Calculated properties

OH-terminated amorphous HfO2 (6.7 OH nm⁻²), reaction O-[C5H10F3Si]* + Hf(NMe2)4 → O-Hf(NMe2)3* + [C5H10F3Si]NMe2 (Hf(NMe2)4 = tetrakis(dimethylamido)hafnium) at a full inhibitor layer of (dimethylamino)dimethyl(3,3,3-trifluoropropyl)silane (bound by SiMe2(C2H4CF3)(NMe2) + H* → SiC5H10F3* + C2H7N; 1.7 per nm²), less one molecule per cell,, supercell area 1.19 nm², p_gas = 10 Pa
functional: transition-state theory on optB88-vdW//r2SCAN+rVV10
remark: not checked against measurements; an unconfirmed saddle; one patch of a glass that a learned potential made; with estimated vibrations
log10 of the rate constant of the reaction from the adsorbed state in s⁻¹ (250 °C): -6.6